DFT results

[LAK + Landauer transport] W at the Σ19 symmetric tilt GB in fcc Cu with boundary plane (331) and tilt axis [1-10], solute in place of Cu, solute density per area 3.59 nm⁻² (remark: the same calculation in r2SCAN missed its lab check on pure metals' clean boundaries; may not be converged): solute-induced increase in specific grain boundary resistance = 0.465 fΩ m², areal resistance = 0.728 fΩ m², 1 − T̄ (T̄ = mean electron transmission probability) = 45.7 %, Landauer conductance per unit cross-sectional area = 0.6280 ×10¹⁵ S/m²
[PBEsol + Landauer transport] Mg at the Σ = 9 (221)[1-10] symmetric tilt grain boundary in fcc Rh, solute in place of Rh, solute density per area 1.15 nm⁻² (remark: the same calculation in r2SCAN missed its lab check on pure metals' clean boundaries; may not be converged): solute-induced increase in specific grain boundary resistance = 0.060 fΩ m², areal resistance = 0.467 fΩ m², 1 − T̄ (T̄ = mean electron transmission probability) = 51.2 %, Landauer conductance per unit cross-sectional area = 1.096 ×10¹⁵ S/m²